DFT results

TASK predicts that an O vacancy with added 2 H near the interface of amorphous SiO2 on amorphous InGaZnO4 (0.7 Å into the amorphous InGaZnO4 from interface 2) (remark: one site in one model; shallow levels aren't counted; the passivant doesn't stay bonded at the defect; includes a wider rearrangement of the stack; its depth differs with its charge) has a thermodynamically stable charge state with EF at the valence band maximum of amorphous InGaZnO4 of 4 e and a stable charge state at the CBM of amorphous InGaZnO4 of 0.00 e.